First-principles data

| formula | space group | method | result |
|---|---|---|---|
| monoclinic CH₇N₃O₄S | No. 14 | r2SCAN+rVV10 | calculated energy band gap 6.14 eV |
| trigonal RbCuPtCl₆ | No. 149 | r2SCAN+rVV10 | effective mass of electrons 7.00 m_0 |